Within PBEsol, FeRuO₄ (space group No. 44) is found to have a magnetization M of 0.00 μB per atom.
Within MS1, SrAu₂In₂ (space group No. 129) is found to have a formation energy from the elements of -0.63 eV/atom.
YAl6BN8 (space group P3m1) was studied in r²SCAN, where its formation energy from the elements equals -1.33 eV/atom.
Within M06-HF, MgLa₂ZrO₆ (space group No. 148) ((0001) biaxial strain, ε = +0.5%) is found to have a calculated lowest direct bandgap of 13.22 eV and a median energy of optical transitions of 17.91 eV.
Within LDA+SOC, PdCo₂Pt₅Ni₂ (space group No. 10) is found to have a calculated electronic band gap of 0.00 eV.
V₅Ga₄ (space group No. 139) was studied in PET-OMat-S (machine-learned potential), where its formation energy from the elements equals -0.14 eV/atom.
WMo3S2Te6 (space group Imm2) (+0.5% biaxial strain in the (010) plane) was studied in r²SCAN+rVV10, where its cell volume per atom equals 24.3 A^3/atom.
Ta₅VCr₂ (space group No. 139) ((110) biaxial strain, ε = +1.5%) was studied in PBEsol, where its near-Fermi-level density of states (DOS, window half-width ≈ 0.2 eV) equals 1.286 states/eV per atom, its E(ε) − E(0) equals 5.269 meV atom⁻¹ and its half-trace of the in-plane stress tensor (compression negative) equals 3.516 GPa.
LuHf₂NbO₈ (space group No. 119) was studied in r²SCAN, where its formation energy from the elements equals -3.31 eV/atom.
CsCl-type MnPd ((001) biaxial strain, ε = +1.2%) was studied in HSE06 (remark: not the ground state), where its magnetization M equals 2.37 μB per atom.
ScPtAgAl (space group No. 216) was studied in HSE06 (remark: without LO-TO splitting), where its highest optical phonon frequency at Γ equals 261 cm⁻¹.
Within r²SCAN, MgCoAgIn (space group No. 111) is found to have a cell volume per atom of 16.9 A^3/atom.
C₄H₁₂Cl₂PtS₂ (space group No. 14) was studied in PET-MAD-S 1.6+D3(BJ) (machine-learned potential), where its cell volume per atom equals 11.2 A^3/atom.
NbCo₃Si₄ (space group No. 146) was studied in MS-PBEl, where its cell volume per atom equals 12.2 A^3/atom.
C2Br3N (space group P21/c) (at 1.5 GPa) was studied in r²SCAN+D3(BJ), where its cell volume per atom equals 22.9 A^3/atom.
Zr₂RhNiCu₂In₂ (space group No. 115) was studied in HSE06, where its calculated electronic band gap equals 0.00 eV.
Within PBEsol, K3VTe4 (space group I-43m) is found to have a conduction-band effective mass of 0.65 m_e.
Pt2NiSi3 (space group R3m) (-2% biaxial strain in the (11-20) plane) was studied in PBEsol, where its near-Fermi-level density of states (DOS, window half-width ≈ 0.2 eV) equals 0.423 states/eV per atom, its E(ε) − E(0) equals 5.971 meV atom⁻¹ and its half-trace of the in-plane stress tensor (compression negative) equals -3.202 GPa.
Ge₄Sb₂S₇ (space group No. 166) (under uniaxial strain of -1% in the [11̄00] direction) was studied in rev-vdW-DF2, where its conduction-band effective mass equals 0.22 m_e.
Within r²SCAN, La₅ZnPb₃ (space group No. 193) (+1.6% (0001) biaxial strain, out-of-plane dimension fixed) is found to have a mean NN distance of 3.302 Å, a shortest Pb–X distance (X in the first shell) of 3.348 Å and a longest Pb bond length in the first coordination shell of 3.664 Å.
Ni₃Ir₂PtCu₉ (space group No. 8) was studied in HSE06 (remark: doubtful: it includes the strain energy of another functional's geometry), where its formation energy from the elements equals -0.02 eV/atom.
HfPdAg (space group No. 107) (uniaxially strained by +1% along [110], zero transverse strain) was studied in vdW-DF2, where its calculated electronic band gap equals 0.00 eV.
CoCu₃ (space group No. 129) was studied in PBEsol, where its formation energy from the elements equals 0.05 eV/atom.
Cs₃Au₂I (space group No. 123) was studied in LDA, where its formation energy from the elements equals -0.80 eV/atom.